Simulation summary

compound	symmetry	system	theory	result
rhombohedral InB$_4$N$_4$P	R3m	-	PET-OMat-S (machine-learned potential)	energy of formation -0.23 eV/atom
Rb2Ge2Cl3I3	Pmmm	on the lattice of Rb2Sn2Cl3I3	HSE06@PBE	theoretical smallest direct gap 1.404 eV
TaNbN2	P-6	-2.4% biaxial strain in the (0001) plane	DFT-PBEsol	strain normal to the (0001) plane 1.398 %
Sr2TiNbO6	I4/m	+3% biaxial strain in the (001) plane	MACE-MPA-0 (machine-learned potential)	volume 13.4 Å³/atom